Computed values

Compound; Space group; Case; Functional; Remark; Result
Sc4PdPt2Ga; R-3m; -; WC; -; density of states within about 0.2 eV of the Fermi energy 0.606 states/eV per atom
BiNS2Cl6; Immm; -; r2SCAN+D3(BJ); -; E_f -0.41 eV/atom
IrN2; Pnnm; -; TPSS; -; density of states within about 0.2 eV of the Fermi energy 0.374 states/eV per atom
Mo3Co4Ni5; P4/mmm; -; MACE-MPA-0 (machine-learned potential); -; lowest zone-center optical phonon frequency (negative if imaginary) 85.42 cm⁻¹
ZrRuCo4; F-43m; +2% (001) biaxial strain, out-of-plane dimension fixed; BEEF-vdW; -; "density of states within about 0.2 eV of the Fermi energy 1.127 states/eV per atom; spin polarisation in the vicinity of the Fermi level -60.98 %; highest spin moment of any atom 1.526 μ_B"
YPd2Ge2; P4/nmm; -; PET-OMat-S (machine-learned potential); without LO-TO splitting; highest Γ-point phonon frequency 245 cm⁻¹
W6Si3C2N; P2; -; PBEsol; -; average volume per atom 12.8 A^3/atom
RbBrF2; R-3m; -; PBEsol; -; E_f -1.85 eV/atom